formula, space group, case, theory, remark, conduction band minimum below the vacuum level [eV], lab value
ordered GaTe0.5S0.5, -, atomically thin sheet, r²SCAN, doubtful, 3.7, -
BeP2 (beryllium diphosphide), P2_1/c, "(001) surface plane, 6.9 Å slab", rSCAN, -, 3.8, -
Ge4SSe3, Cmc21, "sheet, 1 layer", rev-vdW-DF2, -, 3.5, -
MgS2SeZn2(100), Imm2, 7.8 Å slab, HSE, -, 3.2, -
CuTa2O6, P-1, "(001) surface, 11.9 Å film", GGA-PBEsol, not the ground state, 4.3, -
Ca2MnI6, -, "Te substituting for I in a sheet, 1 in 24", HLE16, doubtful, 6.8, -
ordered Mg0.6Hg0.4Se(100), I-4m2, 6.4 Å slab, r²SCAN, -, 4.1, -
AlIn2P3(110), Cmc2_1, 8.0 Å slab, GGA-PBEsol, -, 3.8, -
Cd4HgS4Te, Imm2, "(100) surface, 6.4 Å film", r2SCAN+rVV10, -, 4.2, -
AlAsGa2Te3(010), Cm, 4.1 Å slab, MS0, -, 3.6, -
NaO (sodium peroxide), Immm, "(010) surface plane, 14.5 Å slab", r2SCAN+rVV10, -, 2.1, -
K2PdS2(010), Cmc2_1, 5.7 Å slab, DFT-LDA, -, 2.1, -
Cd2HgSSe2(010), Cmc2_1, 3.7 Å slab, HSE, -, 3.7, -
K2PtCl6-type potassium hexachlorotitanate(111), -, 5.6 Å slab, HSE, -, 4.1, -
NaAuO2 (sodium aurate), Cmcm, "(100) surface plane, 9.0 Å slab", GGA-PBEsol, -, 4.0, -
MgNaO2Rb(001), C2/c, 6.9 Å slab, r²SCAN, -, 1.7, -
Ag2GeHgS2Te2(110), Fmm2, 9.0 Å slab, r²SCAN, "doubtful: the cells may differ in a second way, such as a distortion that only some of them made, so their differences needn't come from the stated change", 4.1, -
CdFrP(100), P4/nmm, 15.7 Å slab, mBEEF, -, 2.5, -
NiS2, P21/c, "sheet, 4 layers", HSE, -, 4.1, -
AlAsGaN(100), Pmn2_1, 5.2 Å slab, HSE, -, 3.9, -
TlTaSe3, Pnma, "(001) surface, 7.4 Å film", HISS, -, 4.6, -
rock-salt lead polonide(001), -, 13.1 Å slab, HSE, -, 3.6, -
AuLa2OP2(110), C2/m, 4.0 Å slab, r2SCAN+D3(BJ), -, 2.5, -
GaP, R-3m, "(0001) surface, 6.4 Å film", HSE, -, 2.6, "GaP (cubic, F-43m): electron affinity = 3.8 eV"
MnO6PbTe(11-20), P312, 10.2 Å slab, r2SCAN+rVV10, not the ground state, 5.2, -
ordered Cd0.2Zn0.8S(100), Imm2, 7.7 Å slab, SOGGA, -, 3.8, -
ordered BeSn0.5Si0.5P2(100), I-4, 5.2 Å slab, DFT-LDA, -, 4.7, -
MnO6SrTe(11-20), P312, 5.1 Å slab, GGA-PBEsol, -, 5.3, -
AgAs2AuCa2(11-20), P-6m2, 8.8 Å slab, DFT-LDA, -, 3.7, -
CoO2, R-3m, "sheet, 2 layers", HSE06+D3(BJ), doubtful, 6.9, -
CrPS3Te, -, "chromium-site zinc (Zn_Cr) in a sheet, 1 in every 6 substituted", HSE, -, 6.0, -
F6FeLiRa(11-20), P312, 10.6 Å slab, HSE, -, 4.1, -